DFT results

## PbCdS2 (P3m1)
mBJ results
effective mass of electrons: 0.55 m0

## BaAl2ZrO6 (P21/m)
DFT (PBE) results
effective mass of electrons: 0.65 m0

## GaScAl2O6 (Pmma), Pmma chemical order, 67% hetero-pairs
DFT-LDA results
effective mass of electrons: 0.46 m0

## La2YCu3O6 (C2/m)
DFT (PBEsol) results
remark: doubtful
effective mass of electrons: 0.73 m0